product complex of the gas-phase abstraction Rh(acac)3 + OH → Rh(CH3C(O)CHC(CH2)O)(acac)2 + H2O, doublet; acac: acetylacetonate / PBE0-D3(BJ)//ωB97X-D3(BJ) (remark: not checked against measurements) / enthalpy at 298 K relative to the separated reactants -127.8 kJ/mol